Calculated properties

1. ZnF2(110), reaction Zn(PMe3)2* + 2 F* → Zn vacancy + ZnF2(PMe3)2(g) at a top Zn atom (originally bonded to 5 F), 1.65 nm² cell: ωB97M-V//r2SCAN+rVV10 (remark: not checked against measurements; a state may be metastable) desorption energy of the etching product 3.67 eV
2. MgO (Fm-3m), B on O's site, neutral, 3 unpaired electrons, 1e20 defects/cm³, 300 K, relaxation-time approximation: PBEsol (partly with r2SCAN force constants) + T-matrix and Boltzmann transport (remark: the same calculation in r2SCAN missed its lab check; leaves out scattering by the defect's spin or reorientation) ν at 50% cumulative κ_L 5.9 THz, phonon MFP at 50% thermal conductivity accumulation 38 nm